Formula & Symmetry & System & Functional & Remark & Result \\
\hline
In-substituted wurtzite Al$_{0.75}$Sc$_{0.25}$N (2.08% cation-site substitution) & - & no applied stress, one SQS realization with cell contents Al$_{35}$Sc$_{12}$InN$_{48}$ & DFT-HSE06 & not checked against measurements & unit-cell parameter a 3.227 Å; c-axis length 5.021 Å \\
clean ruthenium (0001) surface & - & HfCl4 adsorbed on a full inhibitor layer of pyridine (bound by pyridine → pyridine*; 2.5 per nm²), 1.57 nm² supercell, gas pressure 10 Pa & transition-state theory on rev-vdW-DF2//r2SCAN+rVV10 & not checked against measurements; the inhibitors move aside, over an unknown barrier; with estimated vibrations & log10 θ$_{mol}$,eq (fractional, non-reactive) at 250 °C -4.5 \\
Si & - & tantalum interstitial defect, charge +2, spin 3/2, about Td symmetry, nucleus: Si with 4 Si at 2.34 to 2.44 Å and 1 Ta at 2.49 Å, 2.49 Å from the atom with the most spin, mean of 4 alike & DFT-HSE06 & sensitive to the k-mesh; the isotropic part lacks core polarization & ²⁹Si Fermi contact term 10.5 MHz; ²⁹Si anisotropic HFCC A$_{aniso}$ (A∥ = A$_{iso}$ + 2A_aniso) 0.00 MHz \\
gas-phase reaction Fe(cod)(CO)3 → Fe(CO)3 + cod & - & cod: 1,5-cyclooctadiene & PBE0-D3(BJ) & not checked against measurements & BDE_298 186.6 kJ mol⁻¹; molar reaction entropy Δ_rS_m at 298 K and 1 bar 228 J/(mol K) \\
tetragonal Al$_3$Ti & I4/mmm, tetragonal & freestanding 1.07-nm-thick (001)-oriented thin film, D022 structure, 5 atomic layers, both faces Al-terminated, 300 K, current along [110] & DFT-r2SCAN & not checked against measurements & G$_{ball}$/W 5.30 G₀/nm; Sharvin conductance per unit area 0.384 ×10¹⁵ S/m²; conductance per unit cross section relative to bulk in the ballistic limit 0.777; conductivity relative to bulk at the same constant relaxation time 0.522 \\
amorphous SiO$_2$ surface with an OH density of 4.1 nm⁻² & - & reaction O-H* + Ru(acac)3 → O-Ru(acac)2* + Hacac (Ru(acac)3 = tris(acetylacetonato)ruthenium) at a full inhibitor layer of bis(dimethylamino)dimethylsilane (bound by SiMe2(NMe2)2 + H* → SiC4H12N* + C2H7N; 2.1 per nm²), in-plane cell area 1.45 nm² & r2SCAN+rVV10 & not checked against measurements; one patch of a glass that a learned potential made; the slab has a lower form & ΔE‡ relative to the separated reactants 2.24 eV; reaction energy to the adsorbed products, relative to the separated reactants 1.62 eV; E(separated products) − E(separated reactants) 1.59 eV \\
reaction SnF$_2$I(g) + e⁻ → SnFI⁻(g) + F(g) & - & - & ωB97M-V//ωB97X-D3(BJ) & not checked against measurements & thermodynamic threshold (T = 0 K) 1.41 eV \\
interstitial hydrogen in amorphous indium zinc oxide (In:Zn = 1:1) & - & structure 7, 162 atoms per cell, E$_F$ = E$_C$, μ = ½E(H$_2$) & DD-PBE0 & a learned potential made the glass; not checked against measurements & E$_{form}$ (q = +1, most stable site) -1.13 eV; most-stable-site formation energy (charge -1, only hydridic H counted at -1) 0.57 eV \\